Simulation summary

| compound | symmetry | functional | result |
|---|---|---|---|
| Mn2Ga2Ge | C2/m | r2SCAN | elastic tensor component C$_{44}$ 48.8 GPa; elastic tensor component C$_{55}$ 33.5 GPa; elastic tensor component C$_{66}$ 49.6 GPa; elastic tensor component C$_{15}$ 10.4 GPa; elastic tensor component C$_{25}$ -13.1 GPa; elastic tensor component C$_{35}$ 0.6 GPa |
| NaMg$_2$Se$_2$O$_7$H | Pnma | r2SCAN shifted to the HSE06 gap | direct optical absorption onset E$_{onset}$ at 1 μm⁻¹ 6.09 eV; calculated onset energy in excess of the band gap E$_g$ 0.07 eV; direct optical absorption onset E$_{onset}$ at 10 μm⁻¹ 6.31 eV; direct absorption coefficient at 589 nm 0.00 per μm; η$_{max}$ of an ideal 0.5 μm thick solar cell (direct transitions only) 0.0 % |
| ZnCoFe4O8 | R3m | r2SCAN+U | valence band edge splitting ΔE$_v$ between spin channels 0.54 eV; fully spin-polarised energy range at the bottom of the conduction band 0.37 eV |
| MnN$_2$O$_2$ | P2$_1$/m | r2SCAN+rVV10 | elastic tensor component C$_{44}$ 3.1 GPa; elastic tensor component C$_{55}$ 0.6 GPa; elastic tensor component C$_{66}$ 61.4 GPa; elastic tensor component C$_{15}$ -0.2 GPa; elastic tensor component C$_{25}$ 0.1 GPa; elastic tensor component C$_{35}$ 0.0 GPa |
| PtBaTeO$_6$ | P312 | r2SCAN shifted to the HSE06 gap | long-wavelength limit of the optical refractive index n$_∞$ 1.99; ion-clamped dielectric constant 3.97; real part of the complex refractive index at 589 nm 2.04; long-wavelength birefringence 0.136; refractive-index anisotropy at 589 nm 0.157; Abbe's number 26 |
| RbNa2MnCl6 | P1 | r2SCAN+U+rVV10 | on-site magnetic moment m_Mn 3.81 μ_B |
| PaCe$_2$Sr$_3$N$_6$ | C2/m | r2SCAN | plasma frequency 0.55 eV; v$_F$,rms 0.54 ×10⁵ m/s; ρ$_0$ × λ 97.7 ×10⁻¹⁶ Ω m²; minimum plasma frequency 0.54 eV; highest plasma frequency ω$_p$ in any direction 0.57 eV; ρλ along the most favorable axis 91.0 ×10⁻¹⁶ Ω m² |
| Cs3Ce3ThSe8 | R-3m | r2SCAN+rVV10 | cell volume per atom 37.0 Å3/atom |
| TiNiK$_2$S$_4$ | C2/c | r2SCAN+rVV10 | largest sphere-integrated spin magnetisation 1.29 μ_B |
| MgZrN2 | R-3m | r2SCAN shifted to the HSE06 gap | long-wavelength limit of the optical refractive index n$_∞$ 2.67; ion-clamped dielectric constant 7.11; real part of the complex refractive index at 589 nm 2.86; long-wavelength birefringence 0.209; refractive-index anisotropy at 589 nm 0.244; direct optical absorption onset E$_{onset}$ at 1 μm⁻¹ 3.18 eV |
| Al$_2$InIr$_2$NiTi$_3$ | Amm2 | r2SCAN | ρλ figure of merit along the worst transport axis 165 ×10⁻¹⁶ Ω m² |
| Bi$_3$Ba$_5$O | I4/mcm | r2SCAN+rVV10 | band-gap shift per unit pressure -7.6 meV/GPa; calculated slope of E$_g$ versus the natural logarithm of volume 0.22 eV; calculated rate of change of the minimum vertical gap with the natural logarithm of volume 0.22 eV; logarithmic volume derivative of the magnetic moment 0.35; bulk modulus 28.8 GPa |
| Ni2RhGa | I-4m2 | r2SCAN | 4p-projected electron count per Ga site in the occupied bands 2.4; normalized first moment of the occupied Ga 4p projected density of states about E$_F$ -4.18 eV |
| Y4AuTe2Se | P2/m | r2SCAN+rVV10 | ρλ figure of merit along the worst transport axis 41.3 ×10⁻¹⁶ Ω m² |
| Y3Pd5 | P-62m | r2SCAN | nearest-neighbour spacing d(Pd–Pd) 2.77 Å; nearest-neighbour Y–Pd distance 2.92 Å |
| WNiZn$_2$O$_6$ | P2$_1$/c | r2SCAN+U | elastic tensor component C$_{11}$ 287 GPa; elastic tensor component C$_{12}$ 135 GPa; elastic tensor component C$_{13}$ 114 GPa; elastic tensor component C$_{22}$ 345 GPa; elastic tensor component C$_{23}$ 131 GPa; elastic tensor component C$_{33}$ 262 GPa |